Calculated properties

monoclinic ZnTl2ICl3 [P2_1] | PBE0 (remark: doubtful: it includes the strain energy of another functional's geometry) | mixing energy relative to Tl2ZnI4 and Tl2ZnCl4 in the P21 structure 11.66 meV per atom
monoclinic ZnTl2I2Cl2 [P2_1] | PBE0 (remark: doubtful: it includes the strain energy of another functional's geometry) | mixing energy relative to Tl2ZnI4 and Tl2ZnCl4 in the P21 structure 4.685 meV per atom